Computed values

Bi2Te3-type indium(III) telluride in R-3m, uniaxial strain ∥ [11-20]: +2.25%, transverse dimensions constant
functional: rVV10
electronic density of states near the Fermi level (within about 0.2 eV): 0.322 states/eV per atom
E_strained − E_unstrained: 3.257 meV per atom
uniaxial stress (tension positive): 1.391 GPa

BaCu2InSe3S in Cm, -3% [010] uniaxial strain
functional: vdW-DF-C09
electronic density of states near the Fermi level (within about 0.2 eV): 0.409 states/eV per atom

Ce4IrSeS2 in P2/m, using the La4IrSeS2 cell parameters
functional: PBEsol+SOC
electronic density of states near the Fermi level (within about 0.2 eV): 3.965 states/eV per atom
highest spin moment of any atom: 0.722 μ_B
largest magnitude of the atomic orbital moment μ_L: 0.682 μ_B

La5P4S in Immm
functional: PBEsol
electronic density of states near the Fermi level (within about 0.2 eV): 0.234 states/eV per atom
isotropic shear modulus μ (Hill approximation): 47.01 GPa
Young's modulus E in the Hill approximation: 118.1 GPa
VRH Poisson's ratio: 0.256
longitudinal sound velocity v_l (polycrystalline): 5.168 km/s
transverse wave speed c_T in a polycrystalline solid: 2.958 km/s

Ni5AuIn2 in I4/mmm
functional: r2SCAN-L
electronic density of states near the Fermi level (within about 0.2 eV): 0.787 states/eV per atom
highest spin moment of any atom: 0.251 μ_B

V2MoO6 in P-31m
functional: r2SCAN
electronic density of states near the Fermi level (within about 0.2 eV): 0.270 states/eV per atom
spin polarisation near the Fermi level: 100 %

V3Fe in Pm-3n
functional: PBEsol
electronic density of states near the Fermi level (within about 0.2 eV): 0.795 states/eV per atom
isotropic shear modulus μ (Hill approximation): 103.2 GPa
Young's modulus E in the Hill approximation: 269.9 GPa
C11: 426.5 GPa
C12: 138.0 GPa
C44: 82.22 GPa

MgPd5Al4 in P4/mmm, (100) in-plane biaxial strain of -2%
functional: OFR2
electronic density of states near the Fermi level (within about 0.2 eV): 0.341 states/eV per atom
half-trace of the in-plane stress tensor (compression negative): -2.677 GPa

Nb4W2Mo3 in P-3m1, (0001) in-plane biaxial strain of -0.5%
functional: PBEsol
remark: doubtful
electronic density of states near the Fermi level (within about 0.2 eV): 0.551 states/eV per atom

Al8Sn in I4/mmm
functional: PBEsol
electronic density of states near the Fermi level (within about 0.2 eV): 0.408 states/eV per atom

In3BiTe2 in I4/mmm
functional: PBEsol
electronic density of states near the Fermi level (within about 0.2 eV): 0.379 states/eV per atom

MgScZr in I4mm
functional: PBEsol
electronic density of states near the Fermi level (within about 0.2 eV): 0.791 states/eV per atom
Fermi-surface average of v_F: 2.821 10⁵ m/s
isotropic shear modulus μ (Hill approximation): 34.15 GPa
Young's modulus E in the Hill approximation: 86.38 GPa
C11: 109.1 GPa
C12: 32.29 GPa

Hf4Pt3Co in Pm
functional: r2SCAN
electronic density of states near the Fermi level (within about 0.2 eV): 0.537 states/eV per atom
isotropic shear modulus μ (Hill approximation): 49.73 GPa
Young's modulus E in the Hill approximation: 136.8 GPa
VRH Poisson's ratio: 0.376
longitudinal sound velocity v_l (polycrystalline): 3.987 km/s
transverse wave speed c_T in a polycrystalline solid: 1.779 km/s

Ag2NiAu in P4/mmm, 3 GPa
functional: TPSS
remark: doubtful: the average over energy may be far from the value at the Fermi level itself, and can even change the other way
electronic density of states near the Fermi level (within about 0.2 eV): 0.618 states/eV per atom

PdNi2InSb in P3m1, (0001) in-plane biaxial strain of +3%
functional: LAK
electronic density of states near the Fermi level (within about 0.2 eV): 0.517 states/eV per atom

VMnFeGa in F-43m, +2.4% [111] uniaxial strain
functional: rVV10
electronic density of states near the Fermi level (within about 0.2 eV): 0.710 states/eV per atom
Fermi-surface average of v_F: 1.831 10⁵ m/s
spin polarisation near the Fermi level: -85.39 %
highest spin moment of any atom: 0.876 μ_B
spin-orbit-induced magnetic anisotropy energy (positive for an easy axis): 0.005 meV per atom
K_u: 0.059 MJ/m³